{"formula": "WCr4Al", "sg": "F-43m", "case": "Co incorporated on the Cr sublattice (Co_Cr), 1-in-16 replacement", "xc": "DFT-HSE06", "remark": "doubtful: it includes the strain energy of another functional's geometry", "substitution energy [eV]": 0.31}